Calculated properties

formula  symmetry  system  functional  result
IrSiTi  Pnma, No. 62  scandium incorporated on the titanium sublattice (ScTi), substitution level 1/8  r²SCAN+SOC  D(E) averaged from about 0.4 eV below to about 0.4 eV above EF 0.573 states/eV per atom
STe₂Zn₃  P6₃mc, No. 186  neutral sulfur antisite on the tellurium site (STe) (site 1 of 2), 36-atom simulation cell, with respect to the elemental phases  DFT-PBEsol  ΔEf -0.81 eV